Simulation summary

tetragonal NpAsS (P4/nmm), +1.5% biaxial strain parallel to (001), zero out-of-plane strain by PET-OMat-S (machine-learned potential) → energy relative to the unstrained structure 6.535 meV per atom, average in-plane stress (tensile positive) 3.305 GPa
Cs2GeCl5Br (I4mm), +3% uniaxial strain along [001] by PET-OMAD-S (machine-learned potential) → energy relative to the unstrained structure 0.989 meV per atom, axial stress under uniaxial loading (tensile positive) 0.355 GPa
rhombohedral Cr2Se3 (R-3), -3% biaxial strain in the (0001) plane by SevenNet-l3i5 (machine-learned potential) → energy relative to the unstrained structure 12.22 meV per atom, average in-plane stress (tensile positive) -3.233 GPa
pyrochlore-type lanthanum zirconate, biaxial ε∥ = +2.4%, (111) plane by DFT (r2SCAN) → energy relative to the unstrained structure 15.64 meV per atom, average in-plane stress (tensile positive) 6.982 GPa
rhombohedral In3Al2P3As2 (R3m), biaxial ε∥ = -1.2%, (0001) plane by GFN1-xTB (tight binding) → energy relative to the unstrained structure 2.542 meV per atom, average in-plane stress (tensile positive) -1.373 GPa
tetragonal Y5Cu4Ga (P4/mmm), uniaxial strain ε = -1.2% along [001] by DFT-PBEsol (remark: doubtful) → energy relative to the unstrained structure 1.018 meV per atom
Ge7Si (P-4m2), -0.8% biaxial strain in the (001) plane by DFT (r2SCAN) → energy relative to the unstrained structure 1.496 meV per atom, average in-plane stress (tensile positive) -1.086 GPa
trigonal InGa7Se7S (P3m1), biaxial ε∥ = +1%, (0001) plane by PET-OMAD-S+D3(BJ) (machine-learned potential) → energy relative to the unstrained structure 1.600 meV per atom, average in-plane stress (tensile positive) 1.089 GPa
rhombohedral CaReF6 (R-3), uniaxial strain ε = -1.6% along [0001] by SevenNet-0 (machine-learned potential) (remark: doubtful) → energy relative to the unstrained structure 0.306 meV per atom, axial stress under uniaxial loading (tensile positive) -0.202 GPa
rhombohedral NaLi3Au4Br8 (R-3m), biaxial ε∥ = +1.2%, (0001) plane by PET-MAD-S 1.6 (machine-learned potential) → energy relative to the unstrained structure 0.553 meV per atom, average in-plane stress (tensile positive) 0.259 GPa
orthorhombic CaCdCu4O6 (Pmm2), +1% biaxial strain parallel to (001), zero out-of-plane strain by PET-MAD-S 1.6 (machine-learned potential) → energy relative to the unstrained structure 2.008 meV per atom, average in-plane stress (tensile positive) 2.654 GPa
rhombohedral magnesium aluminum oxide (R3m), uniaxial strain ε = -2.4% along [11-20] by DFT (r2SCAN) → energy relative to the unstrained structure 5.170 meV per atom, axial stress under uniaxial loading (tensile positive) -7.419 GPa
PtO2 (Pa-3), -1.2% biaxial strain in the (111) plane by DFT (r2SCAN) → energy relative to the unstrained structure 5.586 meV per atom, average in-plane stress (tensile positive) -7.320 GPa
Ta4SnC2Se (P-6m2), +3% uniaxial strain along [1-100], other dimensions held by DFT (r2SCAN) (remark: doubtful) → energy relative to the unstrained structure 9.243 meV per atom
Co7Pt (Fm-3m), +3% biaxial strain in the (001) plane, other dimensions held by EAM (force field) → energy relative to the unstrained structure 22.77 meV per atom, average in-plane stress (tensile positive) 10.01 GPa
hexagonal lanthanum fluoride selenide (P63/mmc), biaxial ε∥ = +1%, (0001) plane by DFT-PBEsol → energy relative to the unstrained structure 2.471 meV per atom, average in-plane stress (tensile positive) 2.045 GPa
zinc blende Si0.5Ge0.5, uniaxial strain ε = -3.6% along [001] by DFT (LDA) → energy relative to the unstrained structure 9.261 meV per atom, axial stress under uniaxial loading (tensile positive) -3.755 GPa
orthorhombic C3H5N3O8 (Cmc21), biaxial ε∥ = -1.5%, (001) plane by r2SCAN+D3(BJ) → energy relative to the unstrained structure 0.581 meV per atom, average in-plane stress (tensile positive) -0.569 GPa
InGa2TeSe2, nanosheet, +3% in-plane uniaxial strain perpendicular to the shortest lattice vector, other dimensions fixed by PET-OMAD-S (machine-learned potential) → energy relative to the unstrained structure 5.044 meV per atom, 2D uniaxial stress σ (positive in tension) 1.556 N/m
AgCuHgSnTe4 (I-4), +3% uniaxial strain along [100] by SevenNet-0 (machine-learned potential) → energy relative to the unstrained structure 1.573 meV per atom, axial stress under uniaxial loading (tensile positive) 0.529 GPa
Zr8Rh2FeNi (P4212), -2.25% biaxial strain in the (001) plane by MACE-MPA-0 (machine-learned potential) → energy relative to the unstrained structure 12.78 meV per atom, average in-plane stress (tensile positive) -4.808 GPa
D019 trititanium aluminide, biaxial ε∥ = +1.2%, (10-10) plane by r2SCAN-L → energy relative to the unstrained structure 2.893 meV per atom, average in-plane stress (tensile positive) 2.749 GPa
rhombohedral Ga4Al3P6As (R3m), biaxial ε∥ = +1%, (10-10) plane by PET-OMAD-S (machine-learned potential) → energy relative to the unstrained structure 1.940 meV per atom, average in-plane stress (tensile positive) 1.502 GPa
monoclinic In5P2Bi2Sb (C2), biaxial ε∥ = +0.75%, (001) plane by DFT (r2SCAN) → energy relative to the unstrained structure 0.834 meV per atom, average in-plane stress (tensile positive) 0.516 GPa
3R-silver gallium oxide, uniaxial strain ε = +0.8% along [0001] by DFT-PBEsol → energy relative to the unstrained structure 0.821 meV per atom, axial stress under uniaxial loading (tensile positive) 3.131 GPa
CuAl2-type dimolybdenum boride, biaxial ε∥ = -3%, (100) plane by DFT (r2SCAN) → energy relative to the unstrained structure 38.74 meV per atom, average in-plane stress (tensile positive) -17.65 GPa
Rb2SiSb2 (Ibam), -0.5% biaxial strain in the (010) plane by DFT (r2SCAN) → energy relative to the unstrained structure 0.296 meV per atom, average in-plane stress (tensile positive) -0.239 GPa
In2Al5As4Sb3 (R3m), +1.5% uniaxial strain along [0001] by PET-OMat-S (machine-learned potential) → energy relative to the unstrained structure 1.718 meV per atom, axial stress under uniaxial loading (tensile positive) 1.327 GPa
Hf2CS MAX phase (P63/mmc), biaxial ε∥ = -3%, (0001) plane by PET-OMAD-S (machine-learned potential) → energy relative to the unstrained structure 28.40 meV per atom, average in-plane stress (tensile positive) -10.78 GPa
rhombohedral Al6GaP4As3 (R3m), +1.6% biaxial strain parallel to (0001), zero out-of-plane strain by PET-MAD-S 1.6 (machine-learned potential) → energy relative to the unstrained structure 6.056 meV per atom, average in-plane stress (tensile positive) 2.752 GPa
monoclinic MnNi2 (P21/m), uniaxial strain ε = +1.5% along [100] by SevenNet-0 (machine-learned potential) → energy relative to the unstrained structure 0.867 meV per atom, axial stress under uniaxial loading (tensile positive) 1.582 GPa
Th3P4-type U3Sb4, biaxial ε∥ = +1.6%, (111) plane by PET-OMat-S+D3(BJ) (machine-learned potential) → energy relative to the unstrained structure 4.804 meV per atom, average in-plane stress (tensile positive) 1.841 GPa